Simulation summary

tetragonal Zn₃BeTe₄ [I4̄2m], temperature: 900, bands: hse06, carriers: electrons, doping: 19 by phonons at Γ and the response to a field (r²SCAN+rVV10) => static permittivity, as AMSET was given it 9.9, polar phonon's effective energy 27 meV
Ti3Mn2In [P4/mmm], (001) surface, no spin by r²SCAN => surface energy 1.43 J/m²
alpha-Co₂Si by r²SCAN+rVV10 => shear modulus 121 GPa, Young's modulus 311 GPa; vs experiment: Young's modulus = 150 GPa
monoclinic Ba₅B₄O₁₀F₂ [C2/c] by HSE06, with r²SCAN's spin-orbit correction => calculated band gap in the photodiode 6.34 eV
trigonal Mg₄CdTe₅ [P3m1] by HSEsol => static dielectric constant 7.8
hexagonal Ca₃SbBO₃ [P6₃/mmc], temperature: 300 by HSE06 => lattice thermal conductivity along c at 300 K by the Boltzmann equation in HSE06 2.47 W/(m K)
orthorhombic BaAu₃Cd₂ [Cmcm] by r²SCAN => volume 24.9 Å³ per atom
TcCoSi4 [I4/mcm], (211) surface, no spin by r²SCAN => surface energy 1.37 J/m²
orthorhombic Mg₂CdZn₂Se₅ [Imm2] by HSEsol => calculated band gap 2.35 eV
rhombohedral Cu₃Mg₂AsO₆ [R3̄c] by Kwant, on bands from HSE06 with spin-orbit coupling => tunnelling resistance at zero bias 4.7 log₁₀ of Ω cm², tunnelling current at a reverse bias of 0.3 V -2.8 log₁₀ of A/cm²
rhombohedral Zn₄Se₃S [R3m], temperature: 300, mass of: Se, mass: 127.6 by Boltzmann equation in r²SCAN, with Se's mass set to 127.6 => share of the lattice thermal conductivity that is tunnelling between modes at 300 K by the Boltzmann equation in r2SCAN, with one element's mass changed 1.37 %, share of the heat-carrying phonons' scattering that is by four-phonon collisions at 300 K by the Boltzmann equation in r2SCAN, with one element's mass changed 14.6 %, free path beyond which half of the heat is carried at 300 K by the Boltzmann equation in r2SCAN, with one element's mass changed 222.7 nm, lattice thermal conductivity along a at 300 K by the Boltzmann equation in r2SCAN, with one element's mass changed 15.37 W/(m K), lattice thermal conductivity along b at 300 K by the Boltzmann equation in r2SCAN, with one element's mass changed 15.37 W/(m K), lattice thermal conductivity along c at 300 K by the Boltzmann equation in r2SCAN, with one element's mass changed 12.29 W/(m K)
KBiCu2S3 [P-1] by r²SCAN => bulk modulus 34 GPa